Computed values

1. beta-Ga2O3, pair made of a sulfur-for-oxygen substitution and the gallium self-interstitial: PBE0 (remark: S_O–Ga_i(+5) may not be converged; S_O–Ga_i(+3) may not be converged) transition level above valence band (+5/+3) 1.29 eV
2. YCuW2O8 (P-1), magnesium-for-yttrium substitution: r²SCAN with HSE06 band edges (remark: further charges may be stable) unpaired electrons (charge 0) 1, unpaired electrons (charge -1) 0.00
3. Ca3N2 (R-3c), cobalt-for-calcium substitution: HSE06 hybrid DFT transition level above valence band (+3/+1) 0.46 eV, transition level below conduction band (+3/+1) 1.25 eV, transition level above valence band (+1/0) 0.84 eV, transition level below conduction band (+1/0) 0.87 eV, transition level above valence band (0/-1) 1.55 eV, transition level below conduction band (0/-1) 0.17 eV
4. LuYO2(O2) (Cm), (100) slab, terminated by O over O and Lu, from the bulk band edges: HSE06 hybrid DFT electron affinity 1.4 eV